formula  symmetry  method  largest acousto-optic figure of merit for longitudinal sound [10⁻¹⁵ s³/kg]  largest Brillouin figure n⁷p²/ρv [10⁻⁹ m² s/kg]  change of the mean refractive index with pressure [10⁻³ per GPa]  largest stress-optic coefficient [per TPa]
KCu2VSe4  Ama2  r²SCAN+rVV10  428.66  3921.5  74.35  78.5
CaMg2P2  P-3m1  r²SCAN+rVV10  1.28  157  2.42  8.77
HfSnO4  Cmmm  r²SCAN  1.14  43.7  -1.86  9.20
scheelite-type potassium tetraoxorhenate(VII)  -  r²SCAN+rVV10  15.36  230  21.56  6.85
Zn₄TeS₃  R3m, no. 160  r²SCAN+rVV10  2.73  72.2  -0.46  18.8
HgZn2Se3  Cc  r²SCAN+rVV10  24.09  113.7  -10.20  24.7
BaZnAsH  P4/nmm, no. 129  r²SCAN+rVV10  19.54  612  8.84  22.69
LiLa(CN₂)₂  P2₁/m, no. 11  r²SCAN+rVV10  9.40  553.5  4.88  36.9